Computed values

Formula; Space group; Case; Functional; Remark; Result
monoclinic HfO2; P21/c; Sr on Hf's site next to Ta on Hf's site, charge -2, spin 1/2, about C1 symmetry, nucleus: O with 3 Hf at 2.06 to 2.33 Å and 1 Ta at 2.29 Å, 2.29 Å from the atom with the most spin; HSE06 hybrid DFT; -; "isotropic part of the ¹⁷O hyperfine tensor -0.29 MHz; ¹⁷O anisotropic HFCC A_aniso (A∥ = A_iso + 2A_aniso) -3.51 MHz; integrated spin magnetization in the atom's Voronoi volume 0.037 electrons; p contribution to the site's PAW-sphere spin magnetisation 0.006 electrons"
theta-aluminium oxide; -; nearest-neighbor Si_Al–Ga_Al pair, charge 0, spin 1/2, on the Al site with 4 O at a mean 1.77 Å and the Al site with 4 O at a mean 1.77 Å, about C1 symmetry, nucleus: O with 1 Si at 1.72 Å and 3 Al at 1.99 to 2.13 Å, 1.72 Å from the atom with the most spin; r²SCAN on HSE06 geometries; "this charge is never the stable one; in a test radical the isotropic part was over 25% off the all-electron value"; "isotropic part of the ¹⁷O hyperfine tensor -85.8 MHz; ¹⁷O anisotropic HFCC A_aniso (A∥ = A_iso + 2A_aniso) -7.23 MHz"
m-zirconium oxide; -; nearest-neighbor Oᵢ–Ge_Zr pair, charge +1, spin 1/2, about C1 symmetry, nucleus: O with 1 O at 1.32 Å, 1 Ge at 1.97 Å and 2 Zr at 2.56 to 2.83 Å, part of the defect, 1.32 Å from the atom with the most spin; HSE06 hybrid DFT; -; "isotropic part of the ¹⁷O hyperfine tensor -41.2 MHz; ¹⁷O anisotropic HFCC A_aniso (A∥ = A_iso + 2A_aniso) -81.9 MHz; ¹⁷O quadrupole coupling constant -12.3 MHz; asymmetry parameter η 0.76; integrated spin magnetization in the atom's Voronoi volume 0.445 electrons; integrated s spin density inside the atomic PAW sphere 0.008 electrons"
HfZrO4; Pc; Cr on Hf's site, polar orthorhombic phase, Hf and Zr in alternate (001) planes, charge +1, spin 1/2, about C1 symmetry, nucleus: O with 1 Cr at 1.83 Å, 1 Hf at 2.09 Å and 1 Zr at 2.24 Å, 1.83 Å from the atom with the most spin; PBEsol on HSE06 geometries; may be spin-contaminated; "isotropic part of the ¹⁷O hyperfine tensor 3.34 MHz; ¹⁷O anisotropic HFCC A_aniso (A∥ = A_iso + 2A_aniso) -5.37 MHz; ¹⁷O quadrupole coupling constant -3.23 MHz; integrated spin magnetization in the atom's Voronoi volume 0.008 electrons"